When monoclinic Na3Fe2(PO4)3 (space group C2/c) is calculated with r²SCAN+U, the mean Bader basin volume (Na) is 8.4 Å³, the mean Bader basin volume (Fe) is 7.6 Å³, the mean Bader basin volume (P) is 2.8 Å³ and the mean Bader basin volume (O) is 15.5 Å³.
We ran r²SCAN on Ir3Zn5 (space group I4/mmm) and found that its elastic constant (C11) is 327 GPa, its elastic constant (C12) is 85.8 GPa, its elastic constant (C13) is 172 GPa, its elastic constant (C33) is 239 GPa, its elastic constant (C44) is 112 GPa and its elastic constant (C66) is 25.9 GPa.
We ran r²SCAN on Li2SrAg2Sb2 (space group R-3m) and found that its volume is 23.2 Å³ per atom.
When Tl2BiU3O12 (space group R-3m) is calculated with HSE, the calculated least direct gap is 2.01 eV and the calculated band gap with spin-orbit coupling is 0.74 eV.